Computed values

[CCSD(T)//ωB97X-D3(BJ)] dissociative electron attachment to gas-phase Nb(OH) giving Nb⁻ + OH (remark: not checked against measurements; an atom's spin-orbit lowering may be too small): Eth (thermochemical, 0 K) = 3.93 eV
[r²SCAN-D4//ωB97X-D3(BJ)] formation of the N⁺/CI⁻ ion pair in electron collisions with free ICN molecules, parent molecule: cyanogen iodide (remark: not checked against measurements): Eth (thermochemical, 0 K) = 20.95 eV